DFT results

Q: What does GGA-PBEsol give for CaPdTe (space group P-6m2, no. 187) (on the lattice of SrPdTe)?
A: The basal-plane resistivity scaling figure of merit (ρ_0λ) is 51.19 10⁻¹⁶ Ω m² and the c-axis resistivity–mean free path product is 40.63 10⁻¹⁶ Ω m².

Q: What does GGA-PBEsol give for GaSeZr (space group P4/nmm, no. 129)?
A: The mean atomic volume is 18.7 Å^3/atom.

Task: estimate the GGA-PBEsol result for NiO2Zn (space group Pmmm, no. 47).
Answer: enthalpy of formation -0.99 eV per atom

Q: What does SOGGA11-X give for In3CuCl4 (space group I-42m)?
A: The calculated E_gap is 4.03 eV.

Task: estimate the r2SCAN+rVV10 result for NiPtY (space group Imma, no. 74).
Answer: mean atomic volume 16.7 Å^3/atom

Task: estimate the GGA-PBEsol result for PtTa (space group Pmma, no. 51) (-1% uniaxial strain along [001]).
Answer: calculated E_gap 0.00 eV
Measurements on unstrained PtTa (phase not stated) find a band gap of 0 eV (a metal, no gap).

Q: What does LDA give for AgMg3Zn2 (space group Amm2, no. 38)?
A: The mean atomic volume is 17.1 Å^3/atom.

Q: What does LDA give for AsCaRb (space group P4/nmm, no. 129)?
A: The mean atomic volume is 32.4 Å^3/atom.

Task: estimate the WC result for AlGa3As2Sb2 (space group C2) (remark: doubtful: it includes the strain energy of another functional's geometry).
Answer: mixing enthalpy with respect to I-42d Al2AsSb and I-42d Ga2AsSb 2.582 meV per atom

Task: estimate the r²SCAN result for SrPbCu2P2 (space group P-3m1) (on the lattice of SrPbCu2As2) (remark: without LO-TO splitting).
Answer: top zone-centre optical mode 204 cm^-1

Task: estimate the SevenNet-l3i5 (machine-learned potential) result for Al2CoLaLi (space group P4/mmm, no. 123).
Answer: lowest Γ-point phonon frequency excluding acoustic modes (imaginary reported as negative) -93.40 cm^-1

Q: What does PET-OMAD-S (machine-learned potential) give for half-Heusler PtSnZr (+3% uniaxial strain along [001], other dimensions held) (remark: without LO-TO splitting)?
A: The top zone-centre optical mode is 181 cm^-1.